Calculated properties

PBE predicts that HfNiSi4 (space group R-3m, rhombohedral) has a ρ of 6.169 g/cm³, an average nearest-neighbor distance of 2.396 Å, a lattice constant a of 3.701 Å, a c-axis lattice parameter of 23.80 Å and an avg. NN distance at the Hf site (8 neighbors) of 2.757 Å.